Li5PS4Cl2 in Amm2, Bi substituting for S (4-fold site), 6.25% Bi
functional: DFT-PBEsol
remark: doubtful
net spin moment of the cell: 1 μB

Al1 Cr1 Hf1 Ru1 in F-43m, Vac<sub>Al</sub><sup>0</sup> center, 32-atom cell
functional: DFT-r2SCAN
remark: doubtful: the moment doesn't fit the electron count, so bands are partly filled on this k-mesh
net spin moment of the cell: 25.69 μB
largest spin moment on one atom: 3.361 μB

Al5 As2 P2 Sb1 in R3m, C<sub>P</sub> center (site 1 of 2), 1 in 8
functional: vdW-DF
remark: doubtful: the moment doesn't fit the electron count, so bands are partly filled on this k-mesh
net spin moment of the cell: 0.556 μB
largest spin moment on one atom: 0.096 μB

MgNb2S4 in Pnnm, neutral Nb-on-Mg antisite, 28-atom cell
functional: TASK
remark: doubtful: a missing or small moment may come from starting with too little spin, or none
net spin moment of the cell: 1 μB
largest spin moment on one atom: 0.766 μB

TiVO4 in P-1, P substituting for O (site 3 of 4), 1 in 24
functional: r2SCAN+rVV10
net spin moment of the cell: 5 μB
largest spin moment on one atom: 0.787 μB

F4 Fr2 Pd1 in P4/mmm, Al<sub>Pd</sub> center, 1 in 4
functional: DFT-r2SCAN
net spin moment of the cell: 1 μB
largest spin moment on one atom: 0.395 μB

W3MoS4Se2Te2 in P3m1, P substituting for S (site 4 of 4), 1 in 16
functional: r2SCAN+D3(BJ)
remark: doubtful
net spin moment of the cell: 0.195 μB
largest spin moment on one atom: 0.023 μB

Sc3In2GaN6 in P-3m1, neutral Sc vacancy (site 2 of 2), 36-atom cell
functional: DFT-HSE06
remark: doubtful
net spin moment of the cell: 1 μB

2H-SnS2 in P-3m1, V substituting for Sn, 1 in 9
functional: r2SCAN+D3(BJ)
remark: doubtful
net spin moment of the cell: 0.998 μB

α-GeSe in Pnma, Co<sub>Ge</sub> center, 1 in 16
functional: SOGGA11
net spin moment of the cell: 2.954 μB
largest spin moment on one atom: 2.132 μB

Cd2 O4 Sn1 in C2/m, Cd<sub>Sn</sub><sup>0</sup> center, 28-atom cell
functional: MGGAC
net spin moment of the cell: 2 μB
largest spin moment on one atom: 0.258 μB

Mg14MnGa in P-6m2, neutral Mg vacancy (next to 10 Mg and 2 Mn), 48-atom cell
functional: rMS-RPBEl
remark: doubtful
net spin moment of the cell: 12.43 μB

Ca3 O4 Zn1 in Cmmm, Vac<sub>Zn</sub><sup>0</sup> center, 32-atom cell
functional: DFT-r2SCAN
remark: doubtful: the moment doesn't fit the electron count, so bands are partly filled on this k-mesh
net spin moment of the cell: 1.873 μB
largest spin moment on one atom: 0.288 μB

Ba2 La1 O6 Ru1 in R-3, Vac<sub>Ba</sub><sup>0</sup> center, 30-atom cell
functional: DFT-r2SCAN
remark: not the ground state
net spin moment of the cell: 7 μB
largest spin moment on one atom: 1.711 μB

hexagonal ZnSe, Fe<sub>Zn</sub> center, 25% Fe
functional: DFT-PBEsol
remark: doubtful: the moment doesn't fit the electron count, so bands are partly filled on this k-mesh
net spin moment of the cell: 3.674 μB
largest spin moment on one atom: 3.134 μB

CuCo<sub>2</sub>O<sub>4</sub> spinel, Vac<sub>Co</sub><sup>0</sup> center, 28-atom cell
functional: DFT-HSE06
net spin moment of the cell: 7 μB
largest spin moment on one atom: 0.748 μB

Al2 As6 Ga1 In3 in Cm, Vac<sub>Al</sub><sup>0</sup> center (site 1 of 2), 36-atom cell
functional: OFR2
remark: doubtful: the moment doesn't fit the electron count, so bands are partly filled on this k-mesh
net spin moment of the cell: 1.333 μB
largest spin moment on one atom: 0.215 μB

Ba3 Ca1 Fe2 O9 in P-3m1, Ca<sub>Fe</sub><sup>0</sup> center, 30-atom cell
functional: DFT-PBEsol
net spin moment of the cell: 2.088 μB
largest spin moment on one atom: 2.148 μB

O5 Si1 W1 in C2/c, Fe<sub>Si</sub> center, 1 in 4
functional: DFT-r2SCAN
net spin moment of the cell: 4 μB
largest spin moment on one atom: 3.017 μB

In1 Mo2 O8 Rb1 in P-3m1, Rb<sub>i</sub><sup>0</sup> center, 36-atom cell
functional: TM
net spin moment of the cell: 1 μB
largest spin moment on one atom: 0.142 μB

Ag2 Fe1 O8 Rb1 V2 in P-3, Rb<sub>Ag</sub><sup>0</sup> center, 42-atom cell
functional: DFT-r2SCAN
remark: not the ground state
net spin moment of the cell: 15 μB
largest spin moment on one atom: 4.018 μB

F2 K2 O5 P2 in C2/c, Si<sub>P</sub> center, 1 in 8
functional: GAM
net spin moment of the cell: 1 μB
largest spin moment on one atom: 0.445 μB

La2 Mo1 O5 in I4/m, Nb<sub>Mo</sub> center, 1 in 4
functional: DFT-r2SCAN
remark: doubtful
net spin moment of the cell: 1 μB

As3 Ba2 Cd2 in C2/m, Vac<sub>As</sub><sup>0</sup> center (7-fold site), 42-atom cell
functional: SOGGA11
remark: doubtful: the moment doesn't fit the electron count, so bands are partly filled on this k-mesh
net spin moment of the cell: 0.532 μB
largest spin moment on one atom: 0.014 μB